Calculated properties

[r²SCAN] SrAg intermetallic (Pm-3m): density ρ = 5.48 g/cm^3, E_compound − E_competing phases = 62 meV/atom, atomisation energy per atom = 2.56 eV atom⁻¹, total density of states (TDOS) at EF = 0.80 per eV per atom [experiment: SrAg (orthorhombic, Pnma): density 5.13 g/cm³ (X-ray diffraction)]
[HSE06] B2P3 (Cm): theoretical Eg = 1.12 eV
[r²SCAN] GdIr3Be2 (P6/mmm): volume per atom = 14.5 Å^3/atom
[HSE06] BrPdTe (P21/m): theoretical Eg = 0.00 eV
[r2SCAN0] BeO3Si (C2221): theoretical smallest direct gap = 9.51 eV, density ρ = 3.09 g/cm^3, E_compound − E_competing phases = 149 meV/atom
[r2SCAN+rVV10] Ca3Ni4Ga4 intermetallic (I-43m): net magnetic moment μ = 0.00 μB per atom
[r2SCAN+rVV10] Ba2SbTe4Tl (C2/m): density ρ = 6.06 g/cm^3, E_compound − E_competing phases = 98 meV/atom, atomisation energy per atom = 3.53 eV atom⁻¹
[r²SCAN] lead aluminum bromide Pb2AlBr7 (P1): formation energy per atom = -1.14 eV atom⁻¹